formula	symmetry	functional	calculated energy gap [eV]
Cs2PuI2Cl2	I4/mmm, no. 139	r2SCAN+rVV10	0.00
Gd2SnS5	Pbam, no. 55	HSE06	0.86
Li2AgCrF8	Cmmm	HSE06	2.44
NH4In(HPO3)2	P6_3mc, no. 186	HSE06	6.13